DFT results

With LAK, we obtain for the palladium sulfide Pd2S3 (space group R-3m) (remark: doubtful: it includes the strain energy of another functional's geometry) a formation energy of -0.12 eV per atom.
With DFT-PBEsol, we obtain for intermetallic CaGaSn4 (space group Immm) a formation energy of -0.27 eV per atom.
With PBEsol+D3, we obtain for Al4GaSb5 (space group I-4) a formation energy of -0.11 eV per atom.
Calculations on intermetallic ZrIrPb (space group P-62m) with DFT-r2SCAN yield a formation energy of -0.49 eV per atom.